DFT results

According to DFT (PBEsol), the (10-11) surface of BaCa2P2 (P-3m1) (7.2 Å film) has a surface energy of 0.49 J/m². At the DFT-LDA level, the (001) facet of ZrBi (P4/nmm) (6.3 Å slab) (remark: doubtful: it includes the strain energy of another functional's geometry) shows a surface energy of 0.44 J/m². According to MACE-MPA-0 (machine-learned potential), the (001) facet of MnFe2Co2 (Fmmm) (9.9 Å slab) has a surface energy of 1.93 J/m². At the r2SCAN meta-GGA level, the (110) surface of Ir5InAl4 (P4/mmm) (8.4 Å film) shows a surface energy of 2.10 J/m². At the DFT (PBEsol) level, the (100) facet of FePtNi2 (I-4m2) (7.3 Å slab) shows a surface energy of 2.58 J/m². According to PET-OMAD-S (machine-learned potential), the (010) facet of RhAsP (P21/c) (11.8 Å slab) has a surface energy of 1.45 J/m². At the DFT (PBEsol) level, the (11-20) facet of GaPbIO6 (P312) (10.3 Å slab) shows a surface energy of 0.98 J/m². According to DFT (PBEsol), the (110) surface of Sr2PtH6 (Cmce) (7.7 Å film) has a surface energy of 0.68 J/m². At the r2SCAN meta-GGA level, the (11-20) facet of In4GaAs3Sb2 (R3m) (6.6 Å slab) shows a surface energy of 0.49 J/m². According to HSE06 hybrid DFT, the (11-20) facet of SrPdTe (P-6m2) (9.2 Å slab) (remark: doubtful: it includes the strain energy of another functional's geometry) has a surface energy of 0.65 J/m². At the HSE12 level, the (100) facet of V4Rh5 (I4/mmm) (8.0 Å slab) (remark: doubtful: it includes the strain energy of another functional's geometry) shows a surface energy of 2.68 J/m². At the r2SCAN meta-GGA level, the (100) facet of Ti4MoIr3 (I4/mmm) (6.6 Å slab) shows a surface energy of 2.47 J/m². According to HSE06 hybrid DFT, the (100) facet of La2TaN3O (Immm) (9.9 Å slab) has a surface energy of 1.33 J/m². At the vdW-DF-C09 level, the (100) facet of MoNi5 (Cmmm) (7.1 Å slab) (remark: doubtful: it includes the strain energy of another functional's geometry) shows a surface energy of 3.25 J/m². At the r2SCAN meta-GGA level, the (010) facet of fergusonite terbium tantalate (5.5 Å slab) (remark: doubtful: the cell isn't fully relaxed) shows a surface energy of 1.35 J/m². At the DFT-LDA level, the (100) facet of CaInO2Cl (C2/m) (5.4 Å slab) (remark: doubtful: it includes the strain energy of another functional's geometry) shows a surface energy of 0.90 J/m². At the DFT-LDA level, the (100) facet of Ag7Cu (Cmmm) (7.8 Å slab) (remark: doubtful: it includes the strain energy of another functional's geometry) shows a surface energy of 1.35 J/m². According to DFT-LDA, the (110) facet of palladium silicide (Fm-3m) (12.0 Å slab) (remark: doubtful: it includes the strain energy of another functional's geometry) has a surface energy of 1.45 J/m². According to HSE06 hybrid DFT, the (110) facet of ScPt2In (Fm-3m) (4.6 Å slab) (remark: doubtful: it includes the strain energy of another functional's geometry) has a surface energy of 1.16 J/m². According to HSE06 hybrid DFT, the (110) surface of Zr2CoNiSb2 (I-42d) (6.4 Å film) (remark: doubtful: it includes the strain energy of another functional's geometry) has a surface energy of 1.51 J/m². At the HSE06 hybrid DFT level, the (101) facet of TaPt (P4/mmm) (4.6 Å slab) (remark: doubtful: it includes the strain energy of another functional's geometry) shows a surface energy of 2.32 J/m². At the HSE06 hybrid DFT level, the (100) facet of HgZn2SSe2 (I-4m2) (4.0 Å slab) shows a surface energy of 0.21 J/m². At the DFT (PBEsol) level, the (110) facet of MgHfNiZn (F-43m) (6.7 Å slab) shows a surface energy of 1.67 J/m². At the DFT-LDA level, the (110) facet of chalcopyrite GaAlAs2 (I-42d) (6.0 Å slab) (remark: doubtful: it includes the strain energy of another functional's geometry) shows a surface energy of 0.94 J/m².